First-principles data

Crystal	Space group	Method	Result
YCrTiO6	Cc	r²SCAN+U	Bader volume averaged over Y sites 12.8 Å3; Bader volume averaged over Cr sites 6.2 Å3; Bader volume averaged over Ti sites 6.8 Å3; Bader volume averaged over O sites 13.3 Å3
K3 O6 Pr1 Sb2	No. 164	r²SCAN	electron effective mass 0.86 m_e